Computed values

Within ωB97M-V/SMD//B3LYP-D4, the aqueous cleavage of the Si-O bond of SiF2-O in the ring SiF2O(SiH2O)4 (a cluster model of SiO2) by HF (1 M etchant, 3 more waters treated explicitly, associative channel) (remark: this method missed its lab check) is found to have a Gibbs energy barrier at 25 °C (largest rise from the reactants or any minimum reached first) of 42.0 kJ/mol, a log10 of the Eyring rate per bond in s⁻¹ (25 °C, 1 mol/L of etchant) of 5.4 and a log10 of the second-order Eyring rate constant per bond in L mol⁻¹ s⁻¹ (25 °C, dilute limit) of 5.4.
the reaction TiF(OH)2⁺(g) → TiF(OH)⁺(g) + OH(g) was studied in ωB97M-V//ωB97X-D3(BJ) (remark: not checked against measurements), where its dissociation energy at 0 K equals 4.30 eV.
removal of one neutral hydrogen atom from AlH(OH)⁺ in vacuum to leave Al(OH)⁺ was studied in ωB97M-V//ωB97X-D3(BJ) (remark: not checked against measurements), where its dissociation energy at 0 K equals 3.42 eV.
The vacancy paired with interstitial oxygen (V_Si–O_i) in c-silicon (charge -1, spin 1/2, about C2v symmetry, nucleus: Si with 4 Si at 2.36 to 2.37 Å, 6.08 Å from the atom with the most spin, mean of 2 alike) was studied in PBEsol on HSE06 geometries (remark: the isotropic part lacks core polarization), where its isotropic ²⁹Si hyperfine coupling a equals -12.6 MHz and its axial ²⁹Si hyperfine coupling b (A∥ = a + 2b) equals -1.39 MHz.